Calculated properties

Carbon on the oxygen site adjacent to silicon on the hafnium site in ordered Hf₀.₅Zr₀.₅O₂ (space group Pc) (polar orthorhombic phase, Hf and Zr in alternate (001) planes, charge -1, spin 1/2, on the O site with 2 Hf and 2 Zr at a mean 2.19 Å, about C1 symmetry, nucleus: Zr with 6 O at 2.04 to 2.28 Å and 1 C at 2.33 Å, 2.33 Å from the atom with the most spin) was studied in HSE06 (remark: this charge is never the stable one), where its f-orbital spin population in the atom's PAW sphere equals 0.001 electrons.